{"formula": "the product complex of the gas-phase ligand exchange Zn(CH3)2 + AlCl3 → Zn(CH3)Cl + Al(CH3)Cl2", "case": "singlet", "xc": "ωB97X-D3(BJ)", "scissile Zn–C bond distance [Å]": 4.64, "Mayer bond order for the zinc–carbon bond that undergoes cleavage in the reaction": 0.00, "scissile Al–Cl bond distance [Å]": 2.26, "Mayer bond order for the aluminum–chlorine bond that undergoes cleavage in the reaction": 0.67, "Zn-Cl bond distance (bond that forms during the reaction) [Å]": 2.33, "Zn–Cl Mayer BO (bond made in the reaction)": 0.54}
{"formula": "gaseous Zn(tBu)2", "case": "name: bis(tert-butyl)zinc", "xc": "ωB97X-D3(BJ)", "distance between the central Zn atom and a coordinating C atom [Å]": 1.973, "bond angle ∠(C–Zn–C) [°]": 180}
{"formula": "encounter complex for gas-phase conversion of Rh(CH2CHCH2)(CO)2 and Zn(C2H5)2 into Rh(C2H5)(CO)2 and Zn(CH2CHCH2)(C2H5) by ligand exchange", "case": "spin multiplicity 1", "xc": "ωB97X-D3(BJ)", "Zn-C bond distance (bond that forms during the reaction) [Å]": 3.32, "Zn–C Mayer BO (bond made in the reaction)": 0.00}
{"formula": "gaseous ZnMe(Me-amd)", "case": "Me-amd: N,N'-dimethylacetamidinato", "xc": "PBE0-D3(BJ)", "interatomic distance between the central zinc atom and the carbon atom of the ligand [Å]": 1.934, "min. d(Zn-N) (central atom–ligand) [Å]": 2.023, "maximum Zn-N distance between the central atom and its ligands [Å]": 2.033, "IAO partial charge of the central Zn atom [e]": 1.29, "net atomic charge of the central zinc atom by Bader partitioning [e]": 1.00}